DFT results

Q: What does r²SCAN+rVV10 give for AuLa4PTe2 in P2/m?
A: The interband ε2 (3 eV) is 5.9 and the interband ε2 (5 eV) is 8.3.

Task: estimate the r²SCAN+rVV10 result for Zn2SnSe4 (zinc tin selenide) in P-42m.
Answer: gap slope with pressure 6.0 meV/GPa, theoretical gap slope with log volume -0.28 eV, theoretical least direct gap slope with log volume -0.28 eV and hydrostatic bulk modulus 46.3 GPa

Q: What does r²SCAN shifted to the HSE06 gap give for LiGdSe2 (lithium gadolinium selenide) in R-3m?
A: The refractive index at long wavelengths is 2.51, the electronic permittivity is 6.28, the refractive index at 589 nm is 2.71, the birefringence at long wavelengths is 0.111, the birefringence at 589 nm is 0.152 and the onset of direct absorption at 1 per μm is 3.00 eV.

Task: estimate the r2SCAN meta-GGA result for La3BiO2 (lanthanum bismuth oxide) in I4/mmm.
Answer: plasma frequency 3.48 eV, rms Fermi velocity 4.20 ×10⁵ m/s, resistivity times mean free path 18.1 ×10⁻¹⁶ Ω m², lowest plasma frequency 2.28 eV, highest plasma frequency 3.94 eV and resistivity times mean free path along best axis 14.6 ×10⁻¹⁶ Ω m²